DFT results

1. Si(110) surface covered with adsorbed hydrogen, neutral Te atom on Si's site, 1.25 nm² surface cell: RPBE//r2SCAN+rVV10 (remark: r2SCAN+rVV10 missed its lab check; includes a rearrangement of the surface) ΔE_seg from layer 6 to layer 2, negative when the atom prefers layer 2 -0.30 eV
2. a-SiN:H with 20 at.% H (Si44N62H26 model), reaction Si-N + HF → Si-F + H-N of one molecule with one Si-N bond, at one 1.79 Å bond picked for a low transition state, with the attacked Si bonded to 1 H and 3 N, and the leaving N to 1 H and 2 Si at angles of 109° and 136° to the bond: r2SCAN on r2SCAN+rVV10 geometries (remark: the same calculation in r2SCAN+rVV10 missed its lab check on reaction energies; the glass is a bond-switching model; the molecule falls apart with no barrier) E(product) − E(empty glass) − E(free molecule) -1.66 eV
3. a-HfO2 slab with 6.7 surface OH per nm², reaction [C4H10O3P]H* + MoCl5 → [C4H10O3P]MoCl4* + HCl at a full inhibitor layer of butylphosphonic acid (bound by BuPO3H2 + OH* → PC4H10O3* + H2O; 3.3 per nm²), 1.19 nm² supercell: r2SCAN+rVV10 (remark: not checked against measurements; one patch of a glass that a learned potential made; the separated products may be too high) energy of the separated products relative to the separated reactants 0.56 eV
4. aqueous half-reaction [Cu(C2H3N3)2(H2O)3]²⁺ + e⁻ ⇌ [Cu(C2H3N3)2]⁺ + 3 H2O, ligand, in any protonation state: 1,2,4-triazole: ωB97M-V/SMD//B3LYP-D4 with no outer waters and a literature proton hydration energy (remark: this method missed its lab check; the method's mean absolute error on like measurements is 0.49 V) standard-state reduction potential referenced to SHE 0.97 V
5. bare Ru(0001), Cl atom (bonded to 3 Ru of the surface) of the adsorbed product of the step TaCl5 → TaCl4* + Cl*, coverage 0.99 per nm²: PBEsol ΔSCF on r2SCAN+rVV10 geometries (remark: not checked against measurements; the product may have lower forms) shift in chlorine 2p3/2 binding energy, referred to the vacuum level by adding the adsorbate-free surface's work function, from the average for nonequivalent Ta-bonded Cl atoms in TaCl5 vapor -1.82 eV
6. non-crystalline In-Zn oxide of metal composition In:Zn = 1:2, O atom (neighbours Zn at 2.00 Å (which has 4 O), In at 2.05 Å (5 O), In at 2.10 Å (5 O); 2.54 Å from the defect) at an O vacancy holding one H (charge +1; as H on metal; the missing O was bonded to 2 In and 2 Zn; nearest metals Zn at 2.0 Å, Zn at 2.1 Å, In at 2.1 Å, In at 2.4 Å and Zn at 3.4 Å): LAK ΔSCF on r2SCAN geometries (remark: not checked against measurements; a learned potential made the glass; without the cell's charged background, about 0.2 eV higher per unit of positive charge) E_B(O 1s) − ⟨E_B(O 1s, defect-free film)⟩ 0.01 eV
7. AlN in the NaCl (B1) structure containing 8.33% scandium on the metal sites, relaxed lattice parameters and positions (zero stress), one Al44Sc4N48 SQS, no configurational averaging: DFT-r2SCAN (remark: the same calculation in r2SCAN+rVV10 missed its lab check) energy relative to the wurtzite phase 293.2 meV per formula unit
8. a free-standing (10-10) film of 8 cation layers cut from α (corundum, R-3c) Al2O3, indexed on a 4.8 × 4.8 × 13.0 Å cell, 2×1 cell, bare, doped with 2 Mg for Al and 1 O vacancy per 123 Å² cell, dopants in the second cation layer: r2SCAN+rVV10 (remark: not checked against measurements; includes a move of the O vacancy to the surface) solution energy (taking up rock-salt MgO and giving off corundum) 0.286 eV per Mg, doping-induced shift of the dopant-side vacuum level relative to the far-side vacuum level 0.10 eV
9. amorphous In-Ga oxide (In:Ga = 1:5), O atom (neighbours Ga at 1.82 Å (which has 3 O), In at 2.11 Å (5 O), Ga at 2.21 Å (5 O); 2.68 Å from the defect) at an O vacancy (charge +1; the missing O was bonded to 4 Ga; nearest metals Ga at 1.9 Å, Ga at 2.1 Å, Ga at 2.4 Å, Ga at 2.4 Å and Ga at 3.2 Å): LAK on r2SCAN geometries (remark: not checked against measurements; a learned potential made the glass; this form is never the stable one in HSE06) ¹⁷O Fermi contact term -68.4 MHz, ¹⁷O hyperfine tensor eigenvalue closest to zero -54.3 MHz, ¹⁷O hyperfine principal value (intermediate in magnitude) -55.0 MHz, principal ¹⁷O hyperfine coupling constant of largest magnitude -96.0 MHz
10. gas-phase reaction HfCp2Cl2 → HfCpCl2 + Cp: PBE0-D3(BJ) r_min(Hf–C), leaving ligand, reactant 2.480 Å, maximum Hf–C bond distance to the dissociating ligand in the undissociated reactant 2.519 Å, Σ(Wiberg-Mayer bond orders) to the leaving ligand 1.29, net Bader charge on the leaving group in the reactant -0.46 e, vertical electronic dissociation energy (unrelaxed fragments) 485 kJ/mol
11. hydroxylated MgO(111) with 6.6 of its 13.1 bridging OH groups per nm² replaced by Cl, reaction OH(surface) + HCl(g) → Cl(surface) + H2O(g), 0.92 nm² surface cell: RPBE//r2SCAN+rVV10 (remark: not checked against measurements) mean energy of reaction for building up this coverage from zero 0.28 eV, average ΔE of reaction over the coverage range from 3.3 per nm² to the present coverage 0.67 eV
12. reaction cyclo[CCHCHCHCHCH]* → cyclo[CCCHCHCHCH]* + H* on Mo/Si-terminated tetragonal MoSi2(110): rev-vdW-DF2 (remark: this method missed its lab check) E_a from the adsorbed reactant 0.34 eV
13. amorphous SiO2 with 4.1 OH per nm², etch step (*O)3Si(OH) + HF(g) + H2O(g) → (*O)2SiF(OH) + *OH + H2O(g) (HF breaking the Si-O back bond, with H2O as the proton's relay), at a site where one Si atom starts bonded to O at 1.59, O at 1.61, O at 1.64, O at 1.65 Å, 1.45 nm² cell: r2SCAN+rVV10 (remark: one patch of a glass that a learned potential made; one site of one small amorphous model; the surface is metastable, as it has a lower form) zero-point correction to the activation barrier from the adsorbed state 0.00 eV, zero-point energy correction to the transition-state energy, relative to the separated reactants 0.18 eV, zero-point vibrational energy correction to the coadsorption energy of both reactants before reaction 0.18 eV, zero-point contribution to the reaction energy with reactants and products both at infinite separation 0.07 eV
14. *NbCl4 → *NbCl3 + *Cl on NbSi2(10-12) (Si-terminated): optB88-vdW//rev-vdW-DF2 (remark: this method puts whole depositions too far uphill; the surface itself rearranges) ΔE of reaction with adsorbates at infinite separation -0.77 eV
15. diamond cubic Si (Fd-3m), N on Si's site next to a vacancy of Si, charge +1, atom: Si with 1 N at 1.84 Å and 3 Si at 2.37 to 2.42 Å, 1.8 Å from the defect: r2SCAN ΔSCF (remark: such values missed their lab check; one k-point can split like atoms by about 0.3 eV; the frozen core may make Si's shifts 10 to 20% too large) ΔBE(Si 2p) vs. defect-free bulk 1.13 eV, Si 2p initial-state CLS vs. defect-free bulk 1.03 eV, final-state term of the Si 2p CLS (referenced to the defect-free bulk) 0.10 eV
16. AlIr (Pm-3m, #221), freestanding nanowire (growth direction [110], diameter 1.21 nm), 36 atoms per unit cell, composition Al18Ir18, T = 300 K, transport along the wire axis, projected onto atomic spheres: DFT-r2SCAN (remark: magnetic here, unlike the bulk, perhaps spuriously; functionals differ widely on its moments) relative contribution of under-coordinated atoms to the ballistic conductance 80.0 %
17. Pt(111) surface, no adsorbates or surface termination groups, reaction Hf(NMe2)4 → Hf(NMe2)3* + NMe2* (dissociative adsorption), 1.07 nm² surface cell: r2SCAN+rVV10 (remark: not checked against measurements; its electronic state is in doubt) binding energy before reaction (negative if bound) -4.27 eV, energy of reaction, from isolated reactants to product -3.44 eV, reaction energy at the most stable site found, from separated reactants to product -3.85 eV
18. a-Al2O3 slab with 7.2 surface OH per nm², reaction TiCl4 → TiCl3* + Cl*, 1.11 nm² supercell: optB88-vdW//r2SCAN+rVV10 (remark: r2SCAN+rVV10 missed its lab check on barriers; an unconfirmed saddle; one patch of a glass that a learned potential made; other bonds change too; the saddle may be that of another motion; the slab has a lower form) activation barrier relative to the adsorbed state 0.39 eV, saddle-point energy relative to the isolated reactants -1.12 eV
19. amorphous InGaZnO4 (a-InGaZnO4), O atom (bonded to 1 In and 2 Ga; 2.61 Å from the defect) at interstitial H (charge -1; as a hydroxyl; nearest metals Ga at 2.3 Å, In at 2.4 Å, Ga at 2.4 Å, Ga at 2.6 Å and In at 3.0 Å): LAK on r2SCAN geometries (remark: such values missed their lab check; a learned potential made the glass; metals trap two of the electrons, and in HSE06 such forms are almost never as stable as charge +1; includes a lasting rearrangement of the glass) ¹⁷O NMR quadrupolar coupling parameter C_Q 4.36 MHz
20. oxygen vacancy (V_O) close to the interface between amorphous Al2O3 and amorphous In3GaZn2O8, d_int = 0.4 Å (in a-Al2O3, from interface #1): TASK (remark: one site in one model; one charge is only metastable; the same calculation in HSE06 missed its lab check) +1/0 trap level above the valence band edge of amorphous In3GaZn2O8 2.08 eV
21. dissociation of CF3SF5 into SF5CF2 and F in the gas phase, parent molecule: trifluoromethylsulfur pentafluoride: ωB97M-V//ωB97X-D3(BJ) (remark: not checked against measurements) bond cleavage energy at 0 K 5.27 eV
22. gaseous Ta(OH)4, name: tetrahydroxotantalum: binary-encounter-Bethe (BEB) theory on Hartree-Fock orbitals with an ωB97M-V threshold (remark: not checked against measurements; Hartree-Fock's electronic state may differ from DFT's) Maxwellian electron-impact ionization rate coefficient at T_e = 2 eV 4.4e-16 m³/s, Maxwellian electron-impact ionization rate coefficient at T_e = 3 eV 2.4e-15 m³/s, Maxwellian electron-impact ionization rate coefficient at T_e = 5 eV 1.3e-14 m³/s, Maxwellian electron-impact ionization rate coefficient at T_e = 10 eV 6.9e-14 m³/s
23. gaseous AsFBr2⁻, doublet, anion of: dibromofluoroarsine: ωB97X-D3(BJ) mode 1 harmonic frequency (6 modes sorted low to high) 33 cm^-1, mode 2 harmonic frequency (6 modes sorted low to high) 80 cm^-1, mode 3 harmonic frequency (6 modes sorted low to high) 155 cm^-1, mode 4 harmonic frequency (6 modes sorted low to high) 156 cm^-1, mode 5 harmonic frequency (6 modes sorted low to high) 239 cm^-1, mode 6 harmonic frequency (6 modes sorted low to high) 660 cm^-1
24. amorphous In-Ga-Zn oxide (In:Ga:Zn = 2:1:1), O atom (neighbours In at 2.05 Å (which has 4 O), In at 2.07 Å (5 O), In at 2.12 Å (5 O); 2.22 Å from the defect) at an O vacancy (charge +2; the missing O was bonded to 2 In and 2 Ga; nearest metals In at 2.2 Å, In at 2.5 Å, Ga at 2.5 Å, Ga at 2.6 Å and In at 3.0 Å): HSE06 on r2SCAN geometries (remark: such values missed their lab check; a learned potential made the glass; includes a lasting rearrangement of the glass) ¹⁷O NMR quadrupolar coupling parameter C_Q 5.37 MHz, asymmetry parameter of the nuclear quadrupole interaction 0.55
25. HZO (Pc, #7), N_O, polar orthorhombic phase, Hf and Zr in alternate (001) planes, charge 0, spin 1/2, on the O site with 2 Hf and 1 Zr at a mean 2.11 Å, about C1 symmetry, nucleus: Zr with 6 O at 2.04 to 2.29 Å and 1 N at 2.20 Å, 2.2 Å from the atom with the most spin: r2SCAN on HSE06 geometries (remark: this charge is never the stable one; the isotropic part lacks core polarization; in a test radical the isotropic part was over 25% off the all-electron value) ⁹¹Zr dipolar hyperfine term T (A∥ = a_iso + 2T) -0.67 MHz
26. SnO2 (P42/mnm) with Cl on 1.04% of the O sites (5.7×10²⁰ cm⁻³), periodic array of neutral dopants, at the undoped r2SCAN lattice, site symmetry mm2, no spin-orbit coupling: TASK on r2SCAN geometries (remark: not checked against measurements; another form is close in energy, and other methods may prefer it) VBM energy of the doped crystal relative to the pristine VBM, after alignment at the host cores -0.015 eV, valence-band-edge spectral weight after doping 97 %, fraction of the valence band edge state on chlorine 0.3 %, ΔE_C on doping (host-core aligned) -0.032 eV, band-unfolding weight of the CBM state 99 %, atom-projected weight of Cl at the conduction band edge E_C 0.6 %
27. one Mo atom on free-standing pristine monolayer h-BN, at 6% biaxial tension: HSE06+rVV10 on r2SCAN+rVV10 geometries (remark: not checked against measurements; assumes that the spin changes freely) penetration barrier through the sheet from the landing site 3.46 eV
28. gaseous Ti(NMe2)2, name: bis(dimethylamido)titanium: ωB97M-V without VV10//ωB97X-D3(BJ) (remark: not checked against measurements) isotropic static electronic polarizability 20.0 Å^3
29. gas-phase ion-pair formation e⁻ + MoCl2(NMe2) → MoCl(NMe2)⁺ + Cl⁻ + e⁻: r2SCAN-D4//ωB97X-D3(BJ) (remark: not checked against measurements) thermochemical threshold at 0 K 7.57 eV
30. m-zirconia, Ru_Zr, q = -2: DFT-r2SCAN (remark: such values missed their lab check, which had only other elements) initial-state Zr 3d BE shift vs. pristine bulk (one atom at 3.9 Å from the defect center, lower-valued of 2 distinct environments there) -0.59 eV, Zr 3d BE shift vs. defect-free bulk in the initial-state approximation (single atom 3.9 Å from the defect centre, higher-valued of 2 environments at this distance) -0.48 eV
31. SiO2/4H-SiC (polar faces, model 4), C atom (bonded to 1 H at 1.09 Å and 3 C at 1.63 to 1.65 Å; 1.5 Å from the defect's centre; 0.9 Å into the 4H-SiC from the interface at the Si face (0001) of 4H-SiC) at a regular C-C bond with added H (charge +1; 0.2 Å into the 4H-SiC from the interface at the Si face (0001) of 4H-SiC) in a stack: PBEsol ΔSCF on HSE06 geometries (remark: atoms' shifts narrowly missed their lab check; one small model of the interface; the passivant doesn't stay bonded at the defect) defect-induced shift in the C 1s binding energy of the same atom 0.49 eV, initial-state term of ΔE_B(C 1s) relative to the same atom in the defect-free model 0.51 eV, final-state relaxation contribution to the C 1s BE shift vs. the same atom with no defect -0.02 eV
32. wurtzite BeO (P63mc), vacancy of O next to interstitial H, charge -1, atom: Be with 4 O at 1.60 to 1.65 Å, 3.1 Å from the defect: r2SCAN ΔSCF (remark: such values missed their lab check, which had only other elements) ΔBE(Be 1s) vs. defect-free bulk -0.76 eV, Be 1s initial-state CLS vs. defect-free bulk -0.73 eV, final-state term of the Be 1s CLS (referenced to the defect-free bulk) -0.03 eV